Computed values

(100) TiTaAl$_{4}$ surface (space group P2/m, #10), t$_{film}$ = 6.0 Å by r2SCAN → work function 4.24 eV
ZnGeN2 (space group R-3m), (10-10) surface, 5.2 Å film by PBEsol → work function 5.36 eV
(110) ordered Hf$_{0.5}$Zr$_{0.5}$C surface (space group P4/mmm, #123), t$_{film}$ = 4.7 Å by r2SCAN → work function 2.93 eV
LiNb2O5 (space group Pmmn), (010) surface, 12.1 Å film by r2SCAN → work function 3.14 eV